DFT results

compound & space group & case & theory & result \\
\hline
FeCu$_3$ & P4/mmm & - & r²SCAN & formation energy per atom 0.2 eV per atom \\
CaCuPtSi$_2$ & I-4m2 & ε$_{biax}$ = +2.4% in the (001) plane & vdW-DF3-opt1 & mean atomic volume 17 Å³/atom \\